Simulation summary

Within WC, tetragonal MnAg3S4 (I-42m, #121) is found to have a net spin moment of 0.2 Bohr magnetons per atom.

Within HSE06 hybrid DFT, CoCu2 (P-62m) is found to have a net spin moment of 0.7 Bohr magnetons per atom.